| compound | symmetry | case | method | remark | result |
|---|---|---|---|---|---|
| Al3Hf | I4/mmm, no. 139 | complex of one Al atom on an Hf site and one Hf vacancy, D0₂₂ phase | PBEsol + transition-state theory with r2SCAN vibrations | the same calculation in r2SCAN missed its lab check on diffusion in compounds; its lowest form is 2 × Hf vacancy plus Al interstitial; an unusually large prefactor, for which the harmonic approximation is untested | log10 of the defect's own diffusion coefficient in cm²/s at 300 °C (along c) -38.3 |
| INT2 for Ga–P cleavage by HCl in the GaP cluster model GaCl2(H2O)-PH2 in aqueous solution | - | 3 further explicit waters, etchant at 1 mol/L, its parts already together, a path on which the metal first binds the new group; at this point: with the bond whole and a new group other than water on the metal | ωB97M-V/SMD//B3LYP-D4 | - | Ga-P Wiberg bond order (bond to the leaving group) 0.51; intrinsic atomic orbital charge on the central Ga 0.76 e; intrinsic atomic orbital charge on the leaving P 0.26 e |
| free pair of neutral manganese and bismuth atoms | - | energies in the center-of-mass system, collision at zero impact parameter, lowest state found | scalar-relativistic LDA | not checked against measurements | distance of closest approach (at 300 eV) 0.900 Å; distance of closest approach (at 1000 eV) 0.661 Å; distance of closest approach (at 3000 eV) 0.4793 Å |
| amorphous multicomponent oxide with In, Ga and Zn cations in a mole ratio of 1:1:2 | - | Zn atom (bonded to 4 O at 1.90 to 2.09 Å), quenched, defect-free, sample ID 5 | r2SCAN with semicore states | such values missed their lab check; a learned potential made the glass | quadrupole coupling C_Q of ⁶⁷Zn 24.1 MHz |
| In-Ga-O in the amorphous phase (In:Ga at. ratio 1:2) | - | O atom (bonded to 1 In and 3 Ga at 1.95 to 2.15 Å), quenched, defect-free, sample ID 1 | r²SCAN | such values missed their lab check; a learned potential made the glass | quadrupole coupling C_Q of ¹⁷O -1.60 MHz; field-gradient asymmetry η 0.77 |
| (10-10)-plane 180° domain wall of wz-GaN | - | zigzag IDB* | r2SCAN+rVV10 | - | mean bond length of Ga (inside a domain) 1.944 Å; mean bond length of Ga (at the wall) 1.938 Å; mean bond length of Ga (at the moving wall's transition state) 1.929 Å |
| the aqueous equilibrium [Zn(C2O4)(H2O)4] + C2O4²⁻ ⇌ [Zn(C2O4)2(H2O)]²⁻ + 3 H2O | - | ligand, in any protonation state: oxalate | PBE0-D3(BJ)/SMD//B3LYP-D4 with no outer waters | the same calculation in ωB97M-V/SMD missed its lab check; the method's mean absolute error on like measurements is 8.8 log units | log10 of the binding constant at 25 °C 12.1 |
| freestanding Hf0.5Zr0.5O2 membrane with (001) faces and 6 cation layers, derived from the monoclinic P21/c polymorph | - | layered Hf/Zr ordering, 1 adsorbed HF per face, 27 Å² surface cell | PBEsol on r2SCAN+rVV10 geometries | not checked against measurements; sensitive to the arrangement of H | magnitude of the difference between its faces' vacuum levels 0.10 eV |
| SrAg5 | P6/mmm, no. 191 | r2SCAN-relaxed structure | HSE06 | - | product ρλ of resistivity and mean free path (constant mean free path, along a) 14.9 ×10⁻¹⁶ Ω m²; product ρλ of resistivity and mean free path (constant mean free path, along c) 8.35 ×10⁻¹⁶ Ω m²; product ρλ of resistivity and mean free path (constant mean free path, from the conductivity's mean over directions) 11.8 ×10⁻¹⁶ Ω m² |
| hydroxylated monoclinic ZrO2 (-111) surface with a bridging OH density of 4.5 nm⁻² | - | reaction Ru(tmm)(CO)3 → Ru(tmm)(CO)2* + CO (Ru(tmm)(CO)3 = tricarbonyl(trimethylenemethane)ruthenium) at a full inhibitor layer of trimethoxy(propyl)silane (bound by Si(nPr)(OMe)3 + H* → SiC5H13O2* + CH4O; 2.3 per nm²), 1.33 nm² surface unit cell, gas-phase pressure of 10 Pa | transition-state theory on r2SCAN+rVV10 | not checked against measurements; from a constrained structure, not a true saddle; the final products' energy is unknown; with estimated vibrations | log10 of the net rate per site in s⁻¹, ignoring competing reactions (150 °C) -61.0; log10 of the net rate per site in s⁻¹, ignoring competing reactions (250 °C) -49.5; log10 of the net rate per site in s⁻¹, ignoring competing reactions (350 °C) -41.7 |
| chromium tetraboride | Immm, no. 71 | structure optimized with r2SCAN, axes chosen so that c > b > a | LAK | the lattice has imaginary phonons at 295 K in one or more functionals | mean Fermi velocity 4.94 ×10⁵ m/s |
| beta-Si3N4 | P63/m | interstitial Ta, charge 0, spin 1/2, about S6 symmetry, nucleus: Ta with 6 N at 2.44 Å and 6 Si at 2.76 Å, part of the defect and with the most spin | DD-PBE0 on HSE06 geometries | transition-metal guests' couplings missed their lab check; much of the isotropic part may be the PAW potential's error; the PAW potential made test molecules' isotropic parts too large; the orbital term is left out, and may be large; the isotropic part lacks core polarization | isotropic ¹⁸¹Ta hyperfine coupling a 1745 MHz |